First-principles data

polar orthorhombic (Pca21) ZrO2 with Sc on 6.25% of the cation sites, compensating vacancies on 1.56% of the O sites and uncompensated vacancies on 1.56% of the O sites (stress-free, one quasi-random Zr30Sc2O62 cell, single domain, axis 1 the long one and 3 along the polarization as counted from fluorite) was studied in r2SCAN+rVV10 (remark: not checked against measurements), where its d33 equals -3.0 pm/V, its d31 equals -1.3 pm/V, its d32 equals -2.8 pm/V, its d15 equals -2.0 pm/V, its d24 equals 9.6 pm/V and its thin-film piezoelectric coefficient d33,f along c, substrate-clamped equals -4.35 pm/V.